First-principles data

LAK on r²SCAN geometries run on amorphous InGaZnO_x (In/Ga/Zn molar ratio 2/1/1), Ga atom (bonded to 4 O; 3.54 Å from the defect) at an O vacancy with one H 3.4 Å away (charge -1; as H on metal; the missing O was bonded to 3 In and 1 Zn; the metals nearest to the vacant site are Ga at 1.6 Å, In at 1.7 Å, In at 2.4 Å, Zn at 3.0 Å and In at 3.6 Å) (remark: such values missed their lab check; a learned potential made the glass; metals trap two of the electrons, and in HSE06 such forms are almost never as stable as charge +1) finished: quadrupole coupling C_Q of ⁷¹Ga = -11.0 MHz
r²SCAN run on Ga2O3 in the amorphous state, Ga atom (bonded to 5 O; to 4 O without the defect; 3.78 Å from the defect) at interstitial H (charge -1; as a hydroxyl; nearest metals Ga at 2.5 Å, Ga at 2.5 Å, Ga at 2.8 Å, Ga at 2.9 Å and Ga at 3.1 Å) (remark: such values missed their lab check; a learned potential made the glass; metals trap two of the electrons) finished: quadrupole coupling C_Q of ⁷¹Ga = 18.2 MHz, field-gradient asymmetry η = 0.84
LAK on r²SCAN geometries run on gallium zinc oxide (amorphous, 5 Ga per 1 Zn), Ga atom (bonded to 4 O; 3.79 Å from the defect) at interstitial H (charge -1; as H on metal; nearest metals Ga at 1.6 Å, Ga at 2.7 Å, Ga at 3.2 Å, Ga at 3.2 Å and Zn at 3.4 Å) (remark: such values missed their lab check; a learned potential made the glass; usually not the lowest form at this charge; includes a lasting rearrangement of the glass) finished: quadrupole coupling C_Q of ⁷¹Ga = -23.0 MHz
HSE06 on r²SCAN geometries run on amorphous InGaZnO_x (In/Ga/Zn molar ratio 2/3/1), Ga atom (bonded to 5 O; 3.02 Å from the defect) at interstitial H (charge -1; as H on metal; nearest metals Ga at 1.7 Å, In at 1.9 Å, Ga at 2.8 Å, Ga at 3.0 Å and Ga at 3.0 Å) (remark: such values missed their lab check; a learned potential made the glass; usually not the lowest form at this charge) finished: quadrupole coupling C_Q of ⁷¹Ga = -17.2 MHz
LAK on r²SCAN geometries run on amorphous InGaZnO_x (In/Ga/Zn molar ratio 3/2/1), Ga atom (bonded to 5 O; 3.19 Å from the defect) at interstitial H (charge -1; as a hydroxyl; nearest metals Ga at 2.4 Å, In at 2.8 Å, In at 3.0 Å, In at 3.2 Å and Ga at 3.2 Å) (remark: such values missed their lab check; a learned potential made the glass; it may ionize in a larger cell; metals trap two of the electrons, and in HSE06 such forms are almost never as stable as charge +1; includes a lasting rearrangement of the glass; the sign means little, as η is near 1) finished: quadrupole coupling C_Q of ⁷¹Ga = 23.7 MHz
r²SCAN run on gallium zinc oxide (amorphous, 2 Ga per 1 Zn), Ga atom (bonded to 4 O; 3.70 Å from the defect) at an O vacancy holding one H (charge +1; as H on metal; the missing O was bonded to 2 Ga and 1 Zn; nearest metals Ga at 2.1 Å, Zn at 2.4 Å, Ga at 2.5 Å, Ga at 2.6 Å and Zn at 3.2 Å) (remark: such values missed their lab check; a learned potential made the glass; the sign means little, as η is near 1) finished: quadrupole coupling C_Q of ⁷¹Ga = 11.3 MHz, field-gradient asymmetry η = 0.93
LAK on r²SCAN geometries run on indium gallium oxide (amorphous, 1 In per 2 Ga), Ga atom (bonded to 4 O; 3.52 Å from the defect) at an O vacancy holding two H (charge +2; as one H on metal and a hydroxyl; the missing O was bonded to 2 Ga; nearest metals Ga at 1.8 Å, Ga at 2.0 Å, Ga at 2.7 Å, In at 3.3 Å and In at 3.5 Å) (remark: such values missed their lab check; a learned potential made the glass) finished: quadrupole coupling C_Q of ⁷¹Ga = 19.1 MHz
r²SCAN with semicore states run on amorphous In-Ga oxide (In:Ga = 1:5), Ga atom (bonded to 5 O at 1.86 to 2.17 Å), defect-free, quenched sample 4 (remark: such values missed their lab check; a learned potential made the glass) finished: quadrupole coupling C_Q of ⁷¹Ga = 37.1 MHz